Computed values

Compound, Case, Method, Remark, (+1/-1) charge transition level above the VBM of Si₀.₅Ge₀.₅ [eV]
F added to a regular Si-Si bond near the interface of SiO₂ on Si-strained Si₀.₅Ge₀.₅(001), "z = 1.6 Å into Si₀.₅Ge₀.₅, with z = 0 at interface 1", TASK, one site in one model; its depth differs with its charge; the same calculation in HSE06 missed its lab check, 0.08